Simulation summary

formula; symmetry; system; method; remark; E_surf [J m⁻²]
NbZr11Cs2Te8(0 1 0); Pmma, no. 51; -; r2SCAN; -; 0.21
Nb6HfMg2O11(0001); P-3m1, no. 164; -; r2SCAN; -; 1.93
CuY2O2Cl3(1 0 -2); P21/m, no. 11; -; r²SCAN+rVV10; may be polar; 0.52
Pd2YP2(1 0 5); I4/mmm, no. 139; -; r²SCAN+rVV10; -; 1.20
ThIr3B2; P6/mmm; (10-11) surface; r²SCAN+rVV10; -; 2.14
CuS; P-3m1; (0001) surface; r2SCAN; -; 0.09
TiZr2HgS6(0001); R-3m, no. 166; -; r2SCAN; -; 0.04
PdPtAg; Imm2; (110) surface; r2SCAN; -; 1.36